Computed values

Within r²SCAN, Ag2 Li2 O4 Zr1 (#12) is found to have a mean electronic relative permittivity of 4.625 and a long-wavelength refractive index (mean over directions) of 2.151.
Within r²SCAN+D3(BJ), MgHfSiO5 (Cc) is found to have an electron effective mass of 0.58 m_e.
Within r²SCAN, Li2InGaSe4 (I-4) (at 6 GPa) is found to have a static dielectric constant of 8.
Al5P2Sb3 (I-4m2) was studied in GGA-PBEsol, where its bulk modulus equals 64 GPa.